Computed values

gas-phase ion-pair formation e⁻ + GeH2(NMe2)2 → GeH2(NMe2)⁻ + NMe2⁺ (rearranged) + e⁻ by r²SCAN-D4//ωB97X-D3(BJ) (remark: not checked against measurements) => thermochemical threshold energy at 0 K 7.21 eV
gas-phase dissociative ionization e⁻ + SbCl2(OiPr) → SbCl2⁺ + OiPr + 2 e⁻ by r²SCAN-D4//ωB97X-D3(BJ) (remark: not checked against measurements) => thermochemical threshold energy at 0 K 11.36 eV